compound & case & functional & remark & reaction energy for oxygen transfer from the film into the electrode [eV] \\
\hline
(001)-oriented polar orthorhombic HfO2 (space group Pca2_1) between short-circuited (110)-oriented platinum electrodes & 8 cation planes thick, fcc Pt strained to fit the film, abrupt single-domain model, polarization counted from cubic fluorite, polarized from bottom to top, with one O moved from the film's outermost layer into the electrode at the bottom interface, one per 79 Å², neutral cell & LDA on r2SCAN+rVV10 geometries & the same calculation in r2SCAN+rVV10 missed its lab check; the electrode is strained by up to 6.2%; an electrode reconstructed; the defect may be spread over several sites; includes a change in the film far from the defect & 3.14 \\